First-principles data

BLYP predicts that ZrSi3O8 (space group P3m1) has a hole eff. mass (directional harmonic avg.) of 1.721 m0.
PBE gives orthorhombic LaLuAl$_2$O$_6$ (space group Pmma) ((010)-plane biaxial strain: -3.6%, cell clamped out of plane) (remark: doubtful) a hole eff. mass (directional harmonic avg.) of 1.323 m0.
PBEsol predicts that orthorhombic MgCd$_2$Zn$_2$Te$_5$ (space group Imm2) ((001) plane strained biaxially by +1%) has a hole eff. mass (directional harmonic avg.) of 0.213 m0, a strain energy of 0.820 meV per atom and an average in-plane stress (tensile positive) of 0.458 GPa.
PBEsol predicts that baddeleyite (ZrO$_2$) (remark: doubtful) has a hole eff. mass (directional harmonic avg.) of 2.764 m0.
PBE gives B2NP (space group R3m) a hole eff. mass (directional harmonic avg.) of 0.303 m0.
optB88-vdW predicts that beta-quartz GeO2 (space group P6222) (at 4 GPa) (remark: doubtful) has a hole eff. mass (directional harmonic avg.) of 2.467 m0.
PBEsol predicts that monoclinic NaAgLi$_2$H$_8$N$_4$ (space group C2) (uniaxial strain ε = +1.2% along [001]) has a hole eff. mass (directional harmonic avg.) of 1.732 m0, a strain energy of 0.008 meV per atom and a uniaxial stress σ (positive in tension) of 0.270 GPa.
PBE predicts that orthorhombic ZrGeO$_4$ (space group Cmmm) has a hole eff. mass (directional harmonic avg.) of 1.805 m0.
PBEsol gives ScInN2 (space group P4/mmm) (remark: doubtful) a hole eff. mass (directional harmonic avg.) of 0.521 m0.
SCAN gives monoclinic Zr$_3$GeO$_8$ (space group P2/m) a hole eff. mass (directional harmonic avg.) of 1.950 m0.
rVV10 gives monoclinic Pb$_4$SOSeTe (space group Pm) (remark: doubtful) a hole eff. mass (directional harmonic avg.) of 0.275 m0.
PBE+D3(BJ) predicts that high quartz (SiO$_2$) ((0001)-plane biaxial strain: +2%, cell clamped out of plane) (remark: doubtful) has a hole eff. mass (directional harmonic avg.) of 3.008 m0.
r2SCAN predicts that rhombohedral InGaO$_3$ (space group R3c) (uniaxial strain ε = +4.5% along [0001]) (remark: doubtful) has a hole eff. mass (directional harmonic avg.) of 1.444 m0.
SCAN gives cubic CsRbTeI$_6$ (space group F$\bar{4}$3m) (remark: doubtful) a hole eff. mass (directional harmonic avg.) of 0.781 m0.
LDA gives orthorhombic GeZr$_2$TiO$_8$ (space group Pmm2) (at the lattice parameters of HfZr$_2$TiO$_8$) (remark: doubtful) a hole eff. mass (directional harmonic avg.) of 1.592 m0.
PBEsol predicts that YSc4GaN6 (space group Cm) (-0.5% biaxial strain in the (100) plane) has a hole eff. mass (directional harmonic avg.) of 0.453 m0, a strain energy of 0.867 meV per atom and an average in-plane stress (tensile positive) of -2.215 GPa.
PBE predicts that trigonal YInGa$_2$O$_6$ (space group P$\bar{3}$m1) has a hole eff. mass (directional harmonic avg.) of 2.031 m0.
r2SCAN predicts that monoclinic Ge$_3$Si$_3$N$_8$ (space group Cc) (at 20 gigapascals) (remark: doubtful) has a hole eff. mass (directional harmonic avg.) of 1.378 m0.
LAK predicts that orthorhombic Ti$_2$SiGeO$_8$ (space group Imm2) has a hole eff. mass (directional harmonic avg.) of 1.627 m0.
PBEsol predicts that tetragonal HfGeO$_4$ (space group P$\bar{4}$2$_1$m) has a hole eff. mass (directional harmonic avg.) of 1.873 m0, a Voigt–Reuss–Hill shear modulus of 115.7 GPa, a Hill-averaged Young's modulus of 296.0 GPa, a C$_{11}$ of 288.8 GPa and a C$_{12}$ of 181.4 GPa.
r2SCAN+rVV10 gives monoclinic Ba$_2$SrTi$_3$O$_9$ (space group Pm) ((001) plane strained biaxially by -2.4%) a hole eff. mass (directional harmonic avg.) of 1.464 m0.
LDA gives trigonal GaAlAs$_2$ (space group P3m1) a hole eff. mass (directional harmonic avg.) of 0.147 m0.
PBE predicts that rhombohedral Ga$_5$ScN$_6$ (space group R3) (at the lattice parameters of Ga$_5$AlN$_6$) has a hole eff. mass (directional harmonic avg.) of 0.624 m0.
PBE gives tetragonal Ca$_2$ZnN$_2$ (space group I4/mmm) ((001) plane strained biaxially by +1.6%) a hole eff. mass (directional harmonic avg.) of 0.802 m0, a strain energy of 3.548 meV per atom and an average in-plane stress (tensile positive) of 2.354 GPa.
PBEsol gives stannite-type Cu$_2$CdSiTe$_4$ a hole eff. mass (directional harmonic avg.) of 0.121 m0.
SCAN predicts that trigonal TiSiO$_4$ (space group P$\bar{3}$m1) has a hole eff. mass (directional harmonic avg.) of 1.156 m0.
optB88-vdW gives tetragonal Sr$_2$TiSnO$_6$ (space group P4/mmm) (remark: doubtful) a hole eff. mass (directional harmonic avg.) of 1.145 m0.
LDA predicts that monoclinic Pb$_4$Hg$_4$S$_7$Se (space group Cm) (at the lattice parameters of Pb$_4$Cd$_4$S$_7$Se) (remark: doubtful) has a hole eff. mass (directional harmonic avg.) of 0.463 m0.
PBE gives CuH2AsO4 (space group Pna21) (-1% uniaxial strain along [010]) (remark: doubtful: the gap is so narrow that the bands may be inverted) a hole eff. mass (directional harmonic avg.) of 4.278 m0.
r2SCAN+rVV10 predicts that rhombohedral ScSbSe$_2$Te (space group R3m) has a hole eff. mass (directional harmonic avg.) of 0.671 m0.
PBE predicts that marcasite-type FeP2 (space group Pnnm) (remark: doubtful) has a hole eff. mass (directional harmonic avg.) of 1.705 m0.
LDA predicts that rhombohedral YInO$_3$ (space group R32) (remark: doubtful) has a hole eff. mass (directional harmonic avg.) of 2.215 m0.